Computed values

Compound, Symmetry, Theory, Result, observed
Fe15Pd44P, P4/m, r2SCAN, largest site-resolved magnetic moment 3.58 μ_B; saturation magnetization 0.89 T; magnitude of the spin polarization at the Fermi level 43 %; min(E_non-FM) − E_FM 14 meV per magnetic atom, -
rock-salt manganese(II) oxide, Fm-3m, r2SCAN+rVV10, largest site-resolved magnetic moment 4.16 μ_B; saturation magnetization 0.00 T; min(E_non-FM) − E_FM -123.2 meV per magnetic atom, "ordered moment = 4.7 μB (rock-salt, for Mn)"